{"compound": "NiWTi2", "space_group": "P4/mmm", "method": "HSEsol", "DOS within ~0.2 eV of EF [states/eV per atom]": 0.618, "mean Fermi speed [10⁵ m/s]": 4.726}